Crystal	Space group	Functional	Hole mass (harmonic mean over directions) [m_e]
Ca2GeS3	P-3m1	r2SCAN meta-GGA	0.672